crystal, system, method, ¹⁴N principal hyperfine coupling constant (smallest in magnitude) [MHz], ¹⁴N principal hyperfine coupling constant (middle by magnitude) [MHz], largest-magnitude principal value of the ¹⁴N hyperfine tensor [MHz], core spin-polarisation contribution to the ¹⁴N Fermi contact term [MHz]
wurtzite GaN, "nearest-neighbor Li_Ga–Fe_Ga pair, charge -2, spin 5/2, about Cs symmetry, nucleus: N with 1 Fe at 1.88 Å, 2 Ga at 1.88 Å and 1 Li at 2.08 Å, 1.88 Å from the atom with the most spin", HSE, 3.72, 5.41, 7.23, -2.50
wurtzite AlN, "nearest-neighbor Mg_Al–Mg_Al pair, charge 0, spin 1, about Cs symmetry, nucleus: N with 2 Al at 1.87 Å and 2 Mg at 2.02 to 2.19 Å, with the most spin", HSE, -8.77, -9.22, 40.4, -16.4